DFT results

GaSc6N7 (space group I4/mmm, #139) by r2SCAN+rVV10 → enthalpy of formation -1.96 eV atom⁻¹